Simulation summary

hydroxylated β-Ga2O3(010) surface with 5.8 terminal and 5.8 bridging OH groups per nm², F atom (in F6Mo; bonded to Mo, and to Ga of the surface; accepting an H bond from O; one of 2 alike) of reacted MoF6 (split into F5MoO (with O from the slab, on Ga) and F (on Ga)), adsorbed at an areal density of 0.73/nm² | r2SCAN+rVV10 (remark: other products may be lower) | d_F-Mo: 2.12 Å | F–Ga bond length to the surface: 2.10 Å | H···A hydrogen-bond length (accepted from O): 1.86 Å | Δz above the uppermost heavy atom of the adsorbate-free surface: 0.4 Å